First-principles data

## PdNiGe in P4/nmm, Si substituting for Ge, 1 in 8
DFT-PBEsol results
substitution energy: -0.65 eV

## beta-GaS in P63/mmc, No. 194, Zn-on-S substitution, 1 in 16
rVV10 results
substitution energy: 3.15 eV

## AsS2Sb2 in C2/m, No. 12, Nb-on-Sb substitution (3-fold site), 1 in 12
vdW-DF3-opt1 results
substitution energy: 0.40 eV

## AuC2SiTa4 in P-6m2, No. 187, Cd-on-Au substitution, 1 in 4
DFT-r2SCAN results
substitution energy: 0.55 eV

## Ba3Ru2NiO9 in P-3m1, Re substituting for Ru, 1 in 4
r2SCAN-L results
remark: not the ground state; doubtful: it includes the strain energy of another functional's geometry
substitution energy: -2.21 eV

## ordered BeS0.5Se0.5 in P-4m2, No. 115, P-on-S substitution, 1 in 16
DFT (LDA) results
remark: doubtful: it includes the strain energy of another functional's geometry
substitution energy: 3.17 eV

## ordered PbSe0.4Te0.6 in C2/m, No. 12, In-on-Pb substitution (next to 6 Se), 1 in 15
DFT-r2SCAN results
substitution energy: 0.69 eV

## AlCV2 MAX phase in P63/mmc, No. 194, Sb-on-Al substitution, 1 in 8
r2SCAN+SOC results
substitution energy: 1.01 eV

## BRh6Ti2 in Fm-3m, No. 225, Nb-on-Ti substitution, 1 in 8
r2SCAN+SOC results
substitution energy: 0.61 eV

## RuAl2 in I4/mmm, Re substituting for Al, 1 in 18
MACE-MPA-0 (machine-learned potential) results
substitution energy: 1.99 eV

## NbO in Pm-3m, No. 221, Mg-on-Nb substitution, 1 in 12
DFT-PBEsol results
substitution energy: 0.38 eV

## CsHgRbTe in F-43m, No. 216, Se-on-Te substitution, 1 in 8
PET-OMat-S (machine-learned potential) results
substitution energy: 0.04 eV

## rhombohedral BiFeO3 in R3c, No. 161, Sb-on-Fe substitution, 1 in 8
DFT-r2SCAN results
remark: doubtful
substitution energy: 2.01 eV

## Ge4Si3Sn5 in P3m1, No. 156, Bi-on-Si substitution (next to 3 Ge and 1 Sn), 1 in 9
DFT-HSE06 results
remark: doubtful: it includes the strain energy of another functional's geometry
substitution energy: 0.01 eV

## As2GaIn2Sb in I-4m2, No. 119, Cd-on-In substitution, 1 in 10
PET-OMat-S (machine-learned potential) results
substitution energy: 0.35 eV

## TaWS3Se in P1, Bi substituting for Se (next to 2 Ta and 1 W), 1 in 4
HSE06+D3(BJ) results
remark: doubtful: it includes the strain energy of another functional's geometry
substitution energy: 1.61 eV